DFT results

When monoclinic CdAsP (C2) is calculated with PBEsol, the density is 5.931 g/cm³, the mean distance to the nearest neighbour is 2.491 Å, the lattice constant a is 7.383 Å, the lattice constant b is 5.559 Å, the lattice constant c is 6.246 Å and the β of the conventional cell is 107.5 °.
When rhombohedral Ga7P2Bi4Sb (R3m) is calculated with r²SCAN+SOC, the volume is 28 Å³ per atom.